Computed values

At the SevenNet-l3i5 (machine-learned potential) level, PdNiCo2Sn4 (P-3m1) shows a shear modulus (VRH average) of 22.71 GPa, a VRH Young's modulus of 64.01 GPa, a C11 of 134.0 GPa, a C12 of 117.8 GPa, a C13 of 98.77 GPa and a C33 of 158.0 GPa.
At the AM05 level, RePtSb (F-43m) (in the unit cell of MnPtSb) shows a density of states within about 0.2 eV of the Fermi energy of 1.543 states/eV per atom, an average vF of 2.602 10⁵ m/s, a degree of spin polarisation around EF of -9.39 % and a highest spin magnetic moment among all atomic sites of 0.879 μB.
According to DFT-PBE, VCu2Ge (P4/mmm) has a theoretical band gap of 0.00 eV.
According to HSE06@PBE, ferroelectric orthorhombic hafnium oxide ((001) in-plane biaxial strain of +2%) has a theoretical band gap of 6.27 eV. Experimentally, unstrained HfO2 (phase not stated) has a band gap of 5.8 eV (approximate value).
At the DFT-HSE06 level, B2S2Te (I41md) shows a theoretical lowest direct band-gap energy E_dir of 2.713 eV.
According to DFT-PBE, ordered Sn0.25Si0.75C (P3m1) ((0001) in-plane biaxial strain of +2.25%) has a theoretical band gap of 1.31 eV.
According to DFT (LDA), ordered Ge0.75Si0.25 (P-6m2) has a theoretical band gap of 0.18 eV.
According to DFT-PBEsol, AlB2P2As (I-4m2) has a unit cell dimension a of 3.439 angstrom, a unit cell dimension c of 15.21 angstrom, a D_calc of 3.425 g/cm3 and a mean distance to the closest neighbouring atom of 2.082 angstrom.